{"compound": "KAsSn2O6", "space_group": "Amm2, orthorhombic", "system": "at 6 GPa", "method": "r2SCAN", "hole effective mass (harmonic mean over directions) [m_0]": 1.620}
{"compound": "calcium hexafluorotitanate", "space_group": "Fm-3m, cubic", "system": "+2% biaxial strain in the (001) plane, other dimensions held", "method": "WC", "remark": "doubtful", "hole effective mass (harmonic mean over directions) [m_0]": 5.334}
{"compound": "CuCNS", "space_group": "P6_3mc, hexagonal", "system": "-1.6% uniaxial strain along [1-100]", "method": "GLLB-SC", "hole effective mass (harmonic mean over directions) [m_0]": 0.723}
{"compound": "In4Ga2AlP7", "space_group": "R3m, rhombohedral", "system": "-0.5% uniaxial strain along [1-100]", "method": "PBEsol", "hole effective mass (harmonic mean over directions) [m_0]": 0.188, "strain-induced change in total energy [meV per atom]": 0.195, "uniaxial tensile stress (negative in compression) [GPa]": -0.502}
{"compound": "half-Heusler TiNiGe", "space_group": "F-43m, cubic", "method": "SCAN", "hole effective mass (harmonic mean over directions) [m_0]": 0.804}
{"compound": "YHfNO2", "space_group": "I2_12_12_1, orthorhombic", "system": "at 5 GPa", "method": "r2SCAN", "hole effective mass (harmonic mean over directions) [m_0]": 1.028}
{"compound": "Sc2VPO8", "space_group": "I-4m2, tetragonal", "system": "at 6 GPa", "method": "r2SCAN", "remark": "doubtful: two programs disagree under PBEsol", "hole effective mass (harmonic mean over directions) [m_0]": 5.195}
{"compound": "chlorine azide", "space_group": "Cmc2_1, orthorhombic", "method": "r²SCAN+D3(BJ)", "remark": "doubtful", "hole effective mass (harmonic mean over directions) [m_0]": 7.057}
{"compound": "AlSiO3", "space_group": "P-31m", "system": "+1.5% biaxial strain in the (0001) plane", "method": "GLLB-SC", "hole effective mass (harmonic mean over directions) [m_0]": 0.973}
{"compound": "Rb2Ag2ZrSe4", "space_group": "C222, orthorhombic", "system": "at 1 GPa", "method": "PBEsol", "hole effective mass (harmonic mean over directions) [m_0]": 0.875, "median optical excitation energy [eV]": 4.723}
{"compound": "Pb2AlNbO6", "space_group": "Fm-3m, cubic", "system": "+2.4% uniaxial strain along [110]", "method": "r2SCAN", "hole effective mass (harmonic mean over directions) [m_0]": 0.435, "strain-induced change in total energy [meV per atom]": 5.271, "uniaxial tensile stress (negative in compression) [GPa]": 5.990}
{"compound": "C6H4ClN3", "space_group": "P-1, triclinic", "system": "at 1 GPa", "method": "HSE06+D3(BJ)", "remark": "doubtful", "hole effective mass (harmonic mean over directions) [m_0]": 3.311}